Calculated properties

Crystal  Symmetry  Case  Theory  Remark  Result
O-vacancy complex with 2 N in place of 2 neighboring O, near the interface between amorphous HfO2 and the amorphous InGaZn4O7 beneath it  -  d_int = 0.6 Å (in a-InGaZn4O7, from interface #1)  HSE06  one site in one model; this method missed its lab check  isotropic HFCC (14N) of the atom with the largest spin population, charge state +4 15.5 MHz
Zr-substituted rutile TiO2 (1 Zr_Ti per 8-f.u. cell)  -  (101) layer lattice-matched to SnO2 by in-plane strain, P1 symmetry  LDA  not checked against measurements; for one orientation of the dopants  energy cost of straining the stress-free cell 87.4 meV per formula unit; average in-plane stress (tensile positive) 10.2 GPa; basal-parameter misfit strain imposed on the film plane (+ tensile, − compressive) 2.95 %; film in-plane strain set through cell parameter c (positive in tension) 7.83 %
lone O ad-atom on W(110)  -  -  transition-state theory on r2SCAN+rVV10  this method missed its lab check on barriers  single-path hopping rate in the most favourable direction at 25 °C 820 s⁻¹; single-path hopping rate in the most favourable direction at 100 °C 82000 s⁻¹; single-path hopping rate in the most favourable direction at 250 °C 1.6e+07 s⁻¹; single-path hopping rate in the most favourable direction at 400 °C 2.9e+08 s⁻¹
amorphous Ga2O3 (a-Ga2O3)  -  Ga atom (neighbours O at 1.83, 1.85 and 1.93 Å; nearest metal Ga at 3.07 Å; 1.91 Å from the defect) with the most spin in its sphere at an O vacancy (charge +1; the missing O was bonded to 3 Ga; nearest metals Ga at 1.9 Å, Ga at 2.3 Å, Ga at 2.5 Å, Ga at 2.7 Å and Ga at 2.9 Å)  LAK on r2SCAN geometries  a learned potential made the glass; the structure isn't a minimum in HSE06; this form is never the stable one in HSE06  s-channel spin population in the atom's projector augmented-wave sphere 0.150 electrons; p-projected spin density integrated over the atomic PAW sphere 0.108 electrons; on-site d spin population (PAW sphere) 0.001 electrons
hexagonal La2O3(0001) hydroxylated to 10.0 OH groups per nm²  -  band of the bend of OH bonded to three La (mixed with the bend of OH bonded to two La; the 5th highest in wavenumber of 6 such; 6 modes per cell), A_cell = 1.2 nm²  rev-vdW-DF2  not checked against measurements; one of several forms of this termination  per-cell infrared absorption intensity for light polarized normal to the surface 17 km/mol
ruthenium aluminide  Pm-3m, no. 221  pure shear stress on the (001) plane in the [100] direction  r²SCAN  -  shear component of the Cauchy stress at an imposed shear strain of 1.4% 1.87 GPa; shear component of the Cauchy stress at an imposed shear strain of 3.5% 4.68 GPa; shear component of the Cauchy stress at an imposed shear strain of 7% 9.23 GPa; shear component of the Cauchy stress at an imposed shear strain of 10.5% 13.4 GPa; shear component of the Cauchy stress at an imposed shear strain of 14% 17.0 GPa
amorphous mixed oxide of indium, gallium and zinc in the atomic proportions 3:1:2  -  In atom (bonded to 5 O at 2.04 to 2.27 Å), undefected host, quenched structure no. 2  LAK on r2SCAN geometries  such values missed their lab check, which had only other elements; a learned potential made the glass; the sign means little, as η is near 1  quadrupole coupling constant C_Q of ¹¹⁵In 168 MHz
hafnium  P6_3/mmc, no. 194  I_2 stacking fault on (0001)  r²SCAN  not checked against measurements  fault energy per unit area 346 mJ/m²; unrelaxed fault energy 357 mJ/m²
CH3-functionalized a-SiO2 with 4.1 Si-CH3 sites per nm²  -  surface Si atom (bonded to 3 O, and to O of the adsorbate; 1.5 Å below the adsorbate-free surface's top heavy atom) beside reacted EtCOOH (turned into C4H9O2 (with CH3 from the slab, on Si)), θ = 0.69 nm⁻²  r2SCAN on r2SCAN+rVV10 geometries  one small patch, and a learned potential made the glass; other products may be lower  ground-state q_Bader(Si) 3.21 e; Bader charge on Si in the core-hole state, including the charge of the hole 3.43 e
gaseous HCOOH  -  name: formic acid  ωB97M-V//ωB97X-D3(BJ)  -  VIE 11.44 eV; adiabatic ionization energy 11.14 eV
amorphous InGaZnO4 quenched at 270 K/ps  -  O atom (bonded to 1 In, 1 Ga and 2 Zn at 1.89 to 2.22 Å), undefected host, quenched structure no. 6  r²SCAN  such values missed their lab check; a learned potential made the glass  ¹⁷O quadrupolar coupling constant C_Q 3.04 MHz; EFG asymmetry parameter η 0.65
gas-phase reaction Ba(dmap)2 + H2O → Ba(OH)(dmap) + Hdmap  -  dmap: 1-dimethylamino-2-propoxo  ωB97M-V//PBE0-D3(BJ)  not checked against measurements  heat of reaction at 298 K (ΔH, negative if exothermic) 41.1 kJ/mol; Δ_rG (298 K, 1 bar) 22 kJ/mol; Δ_rG (500 K, 1 bar) 8 kJ/mol; Δ_rG (700 K, 1 bar) -7 kJ/mol
gaseous HfHF  -  name: fluorohydridohafnium  ωB97M-V without VV10//ωB97X-D3(BJ)  spin-contaminated  permanent dipole moment 1.41 D
TiN/GaN/TiN stack in short circuit ((0001)-oriented wurtzite film, Ti-terminated (111) electrodes)  -  8-cation-layer film, NaCl-type TiN coherently strained to it, single domain, atomically abrupt interfaces, polarization pointing from layer 1 to the last layer  r2SCAN+rVV10  not checked against measurements; the electrode is strained by up to 6.6%  average atoms-in-molecules (AIM) charge per cation in cation layer 7 1.27 e; average atoms-in-molecules (AIM) charge per cation in cation layer 8 0.88 e
O interstitial at the coincidence-lattice interface between NiAl(110) and Ru(0001)  -  1 solute per 0.93 nm², 8:15 surface unit cell match, twist angle 30°, Ru strain -0.2% and -2.2%  RPBE  the same calculation in r2SCAN missed its lab check; an idealized interface, with no sites tried inside the Ru; the conductor would break within itself first  Rice-Wang embrittlement energy per solute atom, signed negative for embrittlers and positive for cohesion enhancers, solute ending up on the NiAl fracture surface -1.87 eV
antipolar Pbca ZrO2 co-doped with 3.12% Y and 3.12% Sc on the cation sublattice and charge-compensated by 1.56% vacancies on the O sublattice  -  zero stress, one Zr30YScO63 special quasirandom structure (SQS)  LDA  not checked against measurements  ΔE relative to the polar Pca2_1 phase -9.1 meV per formula unit